Computed values

[rev-vdW-DF2] bare ruthenium (0001) substrate, band of the symmetric Ru-Si stretch of Si bonded to three Ru (one mode per cell) at the reacting site after the step SiH2* → SiH* + H* (earlier: SiH4 dissociates at its bond to H, then the fragment gives H to the face), 1.0 nm² surface cell (remark: one H had left the Si atom beforehand, which the equation doesn't show; the product may have lower forms): avg. bond length (stretching bonds) = 2.362 angstrom
[r2SCAN+rVV10] α-cristobalite SiO2(101) with 4.9 single silanols per nm², band of the Si-O stretch of O bonded to Hf and Si (one mode per cell) at the reacting site after the step Hf-O-H* + Ti(OMe)4 → Hf-O-Ti(OMe)3* + MeOH (earlier: HfCl4 binds at O-H and loses Cl as HCl, then H2O replaces the grafted group's Cl with OH, releasing HCl (three times)), 1.6 nm² cell (remark: the product may have lower forms): avg. bond length (stretching bonds) = 1.601 angstrom, bond-projected interatomic force constant in Cartesian coordinates = 27.6 eV/Å², fraction of the band's vibrational character from the assigned motion = 53 %
[r2SCAN+rVV10] bare gold (111) substrate, band of the symmetric N-C stretch of CH3 bonded to N (one mode per cell) at the reacting site after the step SiMe3(NMe2) → SiMe3* + NMe2*, 1.2 nm² surface cell (remark: the real surface's full reconstruction is left out; the product may have lower forms): avg. bond length (stretching bonds) = 1.461 angstrom, bond-projected interatomic force constant in Cartesian coordinates = 18.6 eV/Å²
[rev-vdW-DF2] bare rhodium (111) substrate, band of the symmetric Rh-Si stretch of SiH bonded to three Rh (one mode per cell) at the reacting site before the step SiH3* → SiH2* + H* (earlier: SiH4 dissociates at its bond to H), 1.0 nm² surface cell (remark: two H had left the Si atom beforehand, which the equation doesn't show): avg. bond length (stretching bonds) = 2.297 angstrom
[rev-vdW-DF2] (10-10) face of AlN whose topmost Al atoms each carry one NH2 and whose topmost N atoms each carry one H, band of the N-H stretch of weakly hydrogen-bonded NH bonded to Al and Hf (one mode per cell) at the reacting site after the step N-H* + Hf(NMe2)4 → N-Hf(NMe2)3* + HNMe2, 0.9 nm² surface cell (remark: the product may have lower forms): avg. bond length (stretching bonds) = 1.033 angstrom
[rev-vdW-DF2] amorphous InGaZnO4 with 6.9 OH/nm², band of the Ga-O stretch of OH bonded to Ga (mixed with the bend of OH bonded to two Zn; the lower in wavenumber of 2 such; one mode per cell) at the reacting site before the step O-HfCl3* + H2O → O-HfCl2(OH)* + HCl (earlier: HfCl4 binds at O-H and loses Cl as HCl), 1.2 nm² surface cell (remark: one small patch, and a learned potential made the glass; other bonds also changed, which the equation doesn't show): avg. bond length (stretching bonds) = 1.831 angstrom
[rev-vdW-DF2] Si(100)-(2×1), with one H on each dimer atom, band of the C-C stretch of CH bonded to two C (mixed with the bend of CH bonded to two C; the 3rd highest in wavenumber of 3 such; one mode per cell) at the reacting site after the step Si-H* + CoCp2 → Si-C5H5* + CoH(C5H5), 1.2 nm² cell (remark: the product may have lower forms): avg. bond length (stretching bonds) = 1.456 angstrom
[r2SCAN+rVV10] clean Si0.75Ge0.25(001)(2×1), band of the Si-H stretch of SiH bonded to three Si (one mode per cell) at the reacting site after the step PH3(g) → PH2* + H* (at the two atoms of one dimer (bare Si and bare Si)), 2.4 nm² surface cell (remark: the product may have lower forms): avg. bond length (stretching bonds) = 1.491 angstrom, bond-projected interatomic force constant in Cartesian coordinates = 16.2 eV/Å²
[r2SCAN+rVV10] β-Si3N4(0001) surface terminated with 6.0 OH and 6.0 NH per nm², band of the antisymmetric C-H stretch of CH3 bonded to Si (6 modes per cell) at the reacting site after the step O-H* + SiMe3(NMe2) → O-SiMe3* + HNMe2, 1.5 nm² surface cell (remark: the product may have lower forms): avg. bond length (stretching bonds) = 1.095 angstrom, bond-projected interatomic force constant in Cartesian coordinates = 30.0 eV/Å²
[r2SCAN+rVV10] clean (-111) facet of m-HfO2, band of the symmetric Si-C stretch of CH3 bonded to Si (one mode per cell) at the reacting site after the step SiMe3Cl → SiMe3* + Cl*, 1.3 nm² surface cell (remark: the product may have lower forms): avg. bond length (stretching bonds) = 1.864 angstrom, bond-projected interatomic force constant in Cartesian coordinates = 14.9 eV/Å²
[r2SCAN+rVV10] OH-terminated wurtzite ZnO(0001) (5.6 bridging OH nm⁻²), band of the Zn-O stretch of O bonded to Hf and Zn (mixed with the Zn-O stretch of OH bonded to Hf and Zn; one mode per cell) at the reacting site after the step O-H* + HfCl4 → O-HfCl3* + HCl, 1.1 nm² surface cell (remark: the slab has an unscreened polarization field; the product may have lower forms): avg. bond length (stretching bonds) = 1.895 angstrom, bond-projected interatomic force constant in Cartesian coordinates = 9.3 eV/Å², fraction of the band's vibrational character from the assigned motion = 69 %
[DFT (PBEsol)] sphalerite-type ZnS(110) with a 2:1 mix of molecular and dissociated (SH + H) H2S, totaling one molecule per surface Zn, band of the S-H stretch of weakly hydrogen-bonded SH bonded to three Zn (2 modes per cell), 1.2 nm² surface cell: avg. bond length (stretching bonds) = 1.369 angstrom
[r2SCAN+rVV10] hydroxylated h-La2O3(0001) (10.0 OH nm⁻²), band of the antisymmetric La-O stretch of OH bonded to three La (mixed with the bend of OH bonded to three La; 4 modes per cell), 1.2 nm² surface cell (remark: one of several forms of this termination): avg. bond length (stretching bonds) = 2.487 angstrom, bond-projected interatomic force constant in Cartesian coordinates = 2.6 eV/Å²
[rev-vdW-DF2] hydroxylated α-Al2O3(0001), with 15.3 bridging OH per nm², band of the antisymmetric Mo-F stretch of F bonded to Mo (one mode per cell) at the reacting site after the step O-H* + O-MoF5* → (O)2MoF4* + HF (earlier: MoF6 binds at O-H and loses F as HF), 1.4 nm² cell (remark: the product may have lower forms): avg. bond length (stretching bonds) = 1.944 angstrom
[r2SCAN+rVV10] bare molybdenum (110) substrate, band of the C-H stretch of CH3 bonded to three Mo (one mode per cell) at the reacting site after the step GaMe3 → GaMe2* + Me*, 1.1 nm² surface cell (remark: the product may have lower forms): avg. bond length (stretching bonds) = 1.107 angstrom, bond-projected interatomic force constant in Cartesian coordinates = 26.6 eV/Å²
[r2SCAN+rVV10] hydroxyl-covered monoclinic ZrO2(001) with 7.5 bridged OH groups per nm², band of the O-H stretch of OH bonded to Mo and two Zr (one mode per cell) at the reacting site after the step O-H* + MoO2Cl2 → O-MoO2Cl* + HCl, 1.1 nm² surface cell (remark: the product may have lower forms): avg. bond length (stretching bonds) = 0.965 angstrom, bond-projected interatomic force constant in Cartesian coordinates = 47.9 eV/Å²